B3LYP-D4/C-PCM run on third intermediate in the aqueous oxidation of the Ge-Si bond of Ge(OH)3-SiH3 (a cluster model of SiGe) by H2O2 with HCl, 3 further explicit waters, etchant at 1 mol/L, its parts already together, multistep oxidation; at this point: with the bond broken and nothing in its place finished: length of the Ge–Si bond to the leaving group = 5.571 Å
B3LYP-D4/C-PCM run on first activated complex formed when an aqueous NH2O⁻ ion breaks the germanium–silicon bond of the SiGe model compound Ge(SiH3)2(OH)-SiH3, 3 further explicit waters, etchant at 1 mol/L, associative path; at this point: Ge-O forms and H transfer finished: length of the Ge–Si bond to the leaving group = 2.381 Å, magnitude of the imaginary vibrational frequency = 572 cm-1, bond-forming Ge–O distance = 2.695 Å, angle θ between the incipient bond and the bond to the leaving group (LG) = 71 degrees